Computed values

We ran revPBE on MnTiCa2O6 (P4/mmm, #123) (at p = 8 GPa) (remark: not the ground state; doubtful) and found that its electronic DOS in a window of about ±0.2 eV centered on the Fermi energy is 0.047 states/eV per atom and its DOS spin polarization near E_F is 98.69 %.
When Ru (at p = 12 GPa) is calculated with rSCAN, the electronic DOS in a window of about ±0.2 eV centered on the Fermi energy is 0.751 states/eV per atom.
When CuO (P42/mmc, #131) is calculated with PBE+U, the electronic DOS in a window of about ±0.2 eV centered on the Fermi energy is 0.524 states/eV per atom and the mean Fermi speed is 3.220 10⁵ m/s.
We ran GGA-PBE on VTiO4 (I-4m2, #119) ([001] axis strained uniaxially by -1%) and found that its electronic DOS in a window of about ±0.2 eV centered on the Fermi energy is 0.541 states/eV per atom, its DOS spin polarization near E_F is 94.47 %, its largest on-site spin moment is 0.788 μB, its E(ε) − E(0) is 0.316 meV atom⁻¹ and its uniaxial stress σ (positive in tension) is -0.965 GPa.
We ran GGA-PBEsol on W2NbTaC4 (P2/m, #10) (+1% (100) biaxial strain) and found that its electronic DOS in a window of about ±0.2 eV centered on the Fermi energy is 0.413 states/eV per atom.
When Cu5Ni (C2/m, #12) (-2% (001) biaxial strain) is calculated with r2SCAN meta-GGA, the electronic DOS in a window of about ±0.2 eV centered on the Fermi energy is 0.385 states/eV per atom, the E(ε) − E(0) is 10.65 meV atom⁻¹ and the average in-plane stress (σ_xx + σ_yy)/2 (tensile > 0) is -7.575 GPa.
We ran GGA-PBEsol on AuCuSn2 (P-3m1) (-3% uniaxial strain along [1-100]) and found that its electronic DOS in a window of about ±0.2 eV centered on the Fermi energy is 0.328 states/eV per atom, its E(ε) − E(0) is 3.045 meV atom⁻¹ and its uniaxial stress σ (positive in tension) is -1.916 GPa.
When GaSb3Se3Te3 (Cm, #8) is calculated with PBE+D3(BJ) (remark: doubtful), the electronic DOS in a window of about ±0.2 eV centered on the Fermi energy is 0.108 states/eV per atom.
When TaSe2 (P63/mmc, #194) is calculated with GGA-PBEsol, the electronic DOS in a window of about ±0.2 eV centered on the Fermi energy is 0.774 states/eV per atom.
We ran GGA-PBE on Sn2CuPt (Pnnm, #58) (+1.5% (001) biaxial strain) and found that its electronic DOS in a window of about ±0.2 eV centered on the Fermi energy is 0.389 states/eV per atom and its E(ε) − E(0) is 3.371 meV atom⁻¹.
When Re3Nb (Cmmm, #65) is calculated with r2SCAN+SOC, the electronic DOS in a window of about ±0.2 eV centered on the Fermi energy is 0.918 states/eV per atom and the mean Fermi speed is 5.192 10⁵ m/s.
We ran revPBE on an ultrathin sheet of MoNbSe4 (+1.5% in-plane biaxial strain) and found that its electronic DOS in a window of about ±0.2 eV centered on the Fermi energy is 0.582 states/eV per atom.
When InTi2C (P63/mmc, #194) is calculated with GGA-PBEsol, the electronic DOS in a window of about ±0.2 eV centered on the Fermi energy is 0.314 states/eV per atom.
When AgCoGe2 (Pmn21, #31) is calculated with GGA-PBE, the electronic DOS in a window of about ±0.2 eV centered on the Fermi energy is 0.521 states/eV per atom.
We ran r2SCAN+D3(BJ) on MoVS2Te2 (P3m1) (+1.5% uniaxial strain along [1-100]) and found that its electronic DOS in a window of about ±0.2 eV centered on the Fermi energy is 0.153 states/eV per atom, its DOS spin polarization near E_F is -2.85 % and its largest on-site spin moment is 0.899 μB.
We ran PBE+D3(BJ) on fcc K and found that its electronic DOS in a window of about ±0.2 eV centered on the Fermi energy is 0.747 states/eV per atom, its mean Fermi speed is 8.145 10⁵ m/s, its Hill shear modulus is 1.43 GPa, its polycrystalline Young's modulus (Hill) is 3.85 GPa, its stiffness matrix element C11 is 4.66 GPa and its stiffness matrix element C12 is 3.88 GPa. In the lab, K (Im-3m) shows a Young's modulus of 3.52 GPa. In the lab, K (bcc, Im-3m) shows a shear modulus of 1.3 GPa.
When CoTiLa2S6 (Fm-3m, #225) is calculated with GGA-PBEsol, the electronic DOS in a window of about ±0.2 eV centered on the Fermi energy is 0.274 states/eV per atom, the DOS spin polarization near E_F is 28.83 % and the largest on-site spin moment is 0.528 μB.
We ran GGA-PBEsol on In3Au3N2As2 (P4mm, #99) and found that its electronic DOS in a window of about ±0.2 eV centered on the Fermi energy is 0.332 states/eV per atom.
We ran DFT-LDA on Ge2Au2Te5 (P-3m1, #164) (-2.4% uniaxial deformation along [1-100], cell otherwise fixed) (remark: doubtful) and found that its electronic DOS in a window of about ±0.2 eV centered on the Fermi energy is 0.384 states/eV per atom.
We ran GGA-PBE on AuCd (Pnma) and found that its electronic DOS in a window of about ±0.2 eV centered on the Fermi energy is 0.272 states/eV per atom.
When Na2NCl (P-6m2, #187) is calculated with r2SCAN+D4, the electronic DOS in a window of about ±0.2 eV centered on the Fermi energy is 0.294 states/eV per atom.
We ran PW91 on CoAgInSb (Pmn21) (on the lattice of CoAgAlSb) and found that its electronic DOS in a window of about ±0.2 eV centered on the Fermi energy is 0.530 states/eV per atom.
When Ni3PtFe4 (C2/m, #12) is calculated with GGA-PBEsol, the electronic DOS in a window of about ±0.2 eV centered on the Fermi energy is 0.641 states/eV per atom, the DOS spin polarization near E_F is -48.83 % and the largest on-site spin moment is 2.792 μB.
We ran r2SCAN meta-GGA on NbTiSr2O6 (P4/mmm, #123) and found that its electronic DOS in a window of about ±0.2 eV centered on the Fermi energy is 0.214 states/eV per atom.